First-principles data

GaN with dual cation substitution by Li (8.33%) and Hf (16.7%) in the layered-hexagonal (h-BN-type) phase, layers held planar, stress-free, one quasi-random Ga36Hf8Li4N48 cell by r2SCAN+rVV10 → volume per cation site 22.99 Å3, c-to-a ratio 1.354
CoSi2 (cobalt silicide) (Fm-3m), complex formed by W at an interstitial site and a vacancy on the Co sublattice (W_i–V_Co), in a hole beside the vacant site by LAK + defect scattering theory (remark: not checked against measurements) → dρ_0/dc (c → 0) 24.2 μΩ cm per at.%
YAG (Y3Al5O12) (Ia-3d), Ir on Y's site, with the pure elements as reservoirs by hybrid DFT (HSE06) (remark: a hybrid suits this metal reservoir poorly; not checked against measurements) → energy of defect formation with the Fermi level at the gap centre 10.90 eV, ground-state defect charge for EF − EV = Eg/2 0.00 e, ΔEf(q = +3) with the Fermi energy at the VBM 6.69 eV, ΔEf(q = +2) with the Fermi energy at the VBM 6.86 eV, ΔEf(q = +1) with the Fermi energy at the VBM 8.10 eV, ΔEf(q = 0) with the Fermi energy at the VBM 10.90 eV
aqueous cleavage of the Ti-N bond of Ti(OOH)(OH)2-NHTi(OH)3 (a cluster model of titanium nitride in peroxide) by HCl, 3 further explicit waters, etchant at 1 mol/L, its parts already together, a path on which the metal first binds the new group by ωB97M-V/SMD//B3LYP-D4 (remark: this method missed its lab check; includes the metal's uptake of water; the metal may hold too few waters; forms with a further bridge, which can be much lower, were left out) → relative Gibbs energy of the pre-reactive complex (25 °C, separated reactants as zero) -64.0 kJ/mol, G(TS1) − G(separated reactants) for Ti–Cl formation at 25 °C -31.1 kJ/mol, Gibbs free energy of the intermediate (bond intact, new non-water ligand on the metal) relative to the separated reactants at 25 °C -38.3 kJ/mol, ΔGPC relative to isolated reactants (T = 25 °C) -120.2 kJ/mol